an O vacancy with added 2 F near the interface of amorphous Al2O3 on bixbyite In2O3(001) (5.2 Å into the amorphous Al2O3 from interface 1) was studied in HISS (remark: one site in one model; a nearby site is lower; a lower state of another sort isn't counted; a lower structure may be missing; not checked against measurements), where its passivation energy (negative if exothermic) referenced to molecular F2, for EF at mid-gap in bixbyite In2O3 equals -6.77 eV and its passivation reaction energy (negative if exothermic) from 2 HF, releasing H2 (Fermi level at mid-gap of bixbyite In2O3) equals -0.69 eV. Si2H6 adsorbed on Cu(111) was studied in detailed balance with unit sticking on rev-vdW-DF2 (remark: this method missed its lab check on binding energies; an adsorbate has partly split), where its log10 of the rate constant for desorption in s⁻¹ at 200 °C equals 6.5, its log10 of the rate constant for desorption in s⁻¹ at 300 °C equals 8.2 and its log10 of the rate constant for desorption in s⁻¹ at 400 °C equals 9.4. Ir (iridium) (Fm-3m) (in compression along [100], other stresses relaxed) was studied in r²SCAN, where its initial modulus of elasticity equals 492 GPa. A Ga atom (with a share of the trapped electrons; neighbours O at 1.86, 1.95 and 1.96 Å; H at 1.90 Å; nearest metal Ga at 2.48 Å; 1.52 Å from the defect) at an O vacancy holding one H (charge -1; as H on metal; the missing O was bonded to 3 Ga; nearest metals Ga at 1.5 Å, Ga at 1.7 Å, Ga at 2.1 Å, Ga at 3.2 Å and Ga at 3.4 Å) in amorphous gallium zinc oxide with an atomic Ga:Zn ratio of 5:1 was studied in r²SCAN (remark: such values missed their lab check; a learned potential made the glass; metals trap two of the electrons, and in HSE06 such forms are almost never as stable as charge +1; the sign means little, as η is near 1), where its ⁷¹Ga quadrupolar coupling constant C_Q equals 23.2 MHz and its asymmetry ηQ of the quadrupole coupling tensor equals 0.87. Within optB88-vdW//rev-vdW-DF2, detachment of CH3C(CH2)(CH3)N from the Mo adatom of Mo(CH3C(CH2)(CH3)N)* on Mo(111), with CH3C(CH2)(CH3)N remaining on the surface (remark: this method puts whole depositions too far uphill) is found to have a reaction energy with each species adsorbed separately of 0.18 eV. Within transition-state theory with Eckart tunneling on CCSD(T)//ωB97X-D3(BJ), the gas-phase reaction SiCl(CH3)3 + HCOOH → SiCl(CH3)2(OCHO) + CH4 (remark: the same calculation in ωB97M-V missed its lab check on rates) is found to have a log10 k at 100 °C (high-pressure limit, k in cm³ molecule⁻¹ s⁻¹) of -37.6, a log10 k at 200 °C (high-pressure limit, k in cm³ molecule⁻¹ s⁻¹) of -32.9, a log10 k at 300 °C (high-pressure limit, k in cm³ molecule⁻¹ s⁻¹) of -29.8 and a log10 k at 400 °C (high-pressure limit, k in cm³ molecule⁻¹ s⁻¹) of -27.6. Within r2SCAN on r2SCAN+rVV10 geometries, an O atom (bonded to C) of intact adsorbed CO on amorphous InGaZnO4 with 6.9 OH groups/nm² (coverage 0.86 per nm²) (remark: one small patch, and a learned potential made the glass; the surface is metastable, as it has a lower form; at best metastable, as a reacted form is lower; a bond of the surface opens) is found to have a net Bader charge of the oxygen atom in the ground state of -1.19 e, a Q_Bader of O (final state, incl. core-hole charge) of -0.69 e and a change in adsorbate Bader electron population from the ground state to the core-hole state (overestimates electron transfer) of 0.50. the gas-phase dissociation Cu(acac)(C2H4) → Cu(acac) + C2H4 (acac: acetylacetonato) was studied in r2SCAN-D4//ωB97X-D3(BJ) (remark: not checked against measurements), where its 0 K bond dissociation energy equals 2.02 eV. Within r2SCAN+rVV10, Cl/Al(110) with 2.2 Cl atoms nm⁻² adsorbed on the originally clean surface (0.90 nm² cell) (remark: from a provisional projection) is found to have a mean Cl-Al ICOHP for added Cl bonded to 1 Al of -6.73 eV and a mean ICOBI per Cl–Al bond, added Cl with 1 Al neighbours of 0.83. Within r2SCAN + Boltzmann transport with a constant mean free path, LaIrGe3 (I4mm) (r2SCAN structure) (remark: this method missed its lab check; the bands' parts of the mean Hall coefficient nearly cancel, so unequal scattering could change even its sign) is found to have an ordinary RH at 295 K (H ∥ a, low-field limit, negative if electron-like) of 1.97 ×10⁻¹⁰ m³/C, a 295 K low-field ordinary Hall coefficient (B along c, electrons negative, holes positive) of 0.917 ×10⁻¹⁰ m³/C and a 295 K ordinary Hall coeff. (low field, avg. over directions, − for electrons, + for holes) of 1.62 ×10⁻¹⁰ m³/C. (Mg, Ta) co-doped SrTiO3 perovskite (1 Mg and 2 Ta on Ti sites per 8 f.u.) (lowest arrangement found, stress-free, space group P1, pseudocubic axes a ≤ b ≤ c) was studied in GGA-PBEsol (remark: not checked against measurements; the cell is polar, so this may be a frozen ferroelectric's response; its symmetry isn't settled; omits the quantum motion that keeps real SrTiO3 non-polar; includes local shifts around the defects), where its ionic polarization P_ion (nominal charges) equals 6.6 μC/cm². Within a collision-limit estimate on r2SCAN-D4//PBE0-D3(BJ), the gas-phase reaction Si(NHMe)4 → Si(NHMe)3 + NHMe (remark: not checked against measurements) is found to have an upper bound on log10(k∞/s⁻¹) at 200 °C of -24.1, an upper bound on log10(k∞/s⁻¹) at 300 °C of -16.3 and an upper bound on log10(k∞/s⁻¹) at 400 °C of -10.9. perovskite-type SrTiO3 in which zirconium replaces 1 of the titanium atoms in 4 formula units ((001) film at -3% biaxial strain, space group P4, pseudocubic axes a ≤ b) was studied in r2SCAN+rVV10 (remark: this method missed its lab check; for one orientation of the dopants; the cell is polar, so this may be a frozen ferroelectric's response; r2SCAN+rVV10 missed a lab check of how strain shifts anatase's soft mode; omits the quantum motion that keeps real SrTiO3 non-polar), where its polar soft-mode frequency ωSM along a equals 146 cm^-1, its polar soft-mode frequency ωSM along b equals 146 cm^-1, its frequency of the soft mode polarized along c equals 161 cm^-1, its soft-mode dielectric strength normalised to the sum over all polar phonons (E ∥ a) equals 0.23, its soft-mode share of the b-axis lattice permittivity equals 0.23 and its relative contribution of the soft mode to the lattice dielectric constant along c equals 0.41. Within transition-state theory on HSE06-D3(BJ)//r2SCAN+rVV10, MoCl5 adsorbed on a full inhibitor layer of dichlorodimethylsilane (bound by SiMe2Cl2 + H* → SiC2H6Cl* + HCl; 2.8 per nm²), less one molecule per cell, on amorphous SiO2 with 4.1 OH/nm² (1.45 nm² cell, gas at 10 Pa) (remark: not checked against measurements; one patch of a glass that a learned potential made; the slab has a lower form; with estimated vibrations) is found to have a log10(equilibrium coverage) of the molecularly adsorbed species at 400 °C, as a fraction of sites and with reactions neglected of -7.2. the first transition state in the aqueous cleavage of the Ge-O bond of GeCl3-OGeH3 (a cluster model of GeO2) by H2O2 (keeping its O-O bond) (3 further explicit waters, etchant at 1 mol/L, associative path; at this point: Ge-O forms) was studied in ωB97M-V/SMD//B3LYP-D4, where its Ge-O WBO (bond to leaving group) equals 0.80, its IAO charge on the central Ge atom equals 1.24 e, its IAO-derived partial atomic charge on the O being displaced equals -0.89 e and its Wiberg bond index of the forming Ge–O bond equals 0.16. Within HISS + transition-state theory with a kT/h prefactor, near-interface oxygen vacancy in a-Al2O3/a-SiO2 (1.2 Å into the amorphous Al2O3 from interface 1, total charge +2, reaction: H in the O vacancy + H on a nearby anion → the vacancy + H2) (remark: one path at one site in one model; more than one step, with one saddle converged; not checked against measurements) is found to have a zero-point-corrected log10 of the reverse reaction rate in s⁻¹ at 125 °C of 6.3 and a zero-point-corrected log10 of the reverse reaction rate in s⁻¹ at 400 °C of 9.2.